r²SCAN run on Cr2MnZnN in Amm2, No. 38 finished: average volume of chromium atoms by Bader partitioning = 11.8 Å^3, average volume of manganese atoms by Bader partitioning = 11.8 Å^3, average volume of zinc atoms by Bader partitioning = 17.4 Å^3, average volume of nitrogen atoms by Bader partitioning = 9.8 Å^3
r²SCAN run on Cu4BiP10 in R3m, No. 160 finished: unscreened free-carrier plasma energy ħω_p = 2.51 eV, lowest principal unscreened plasma frequency = 1.98 eV, lowest plasmon energy ħω_pl = 18.38 eV, fraction of incident sunlight absorbed by an opaque specimen = 60 %, daylight transmission at 10 nm thickness = 36 %, hyperbolic spectral bandwidth Δ(ħω) = 0.00 eV